{"compound": "GaAl2P3", "space_group": "No. 44", "system": "uniaxial strain ∥ [100]: -2%", "method": "hybrid DFT (HSE06)", "calculated minimum direct energy gap [eV]": 2.495}
{"compound": "dicobalt silicide", "space_group": "No. 225", "system": "(001) plane strained biaxially by -2%", "method": "OFR2", "electronic density of states near the Fermi level (within about 0.2 eV) [states/eV per atom]": 1.330, "average Fermi velocity [10⁵ m/s]": 3.177, "spin polarization near the Fermi level [%]": -31.11, "largest local spin magnetic moment μ_spin [Bohr magnetons]": 0.202, "strain energy [meV/atom]": 9.716, "mean in-plane stress (negative in compression) [GPa]": -6.443}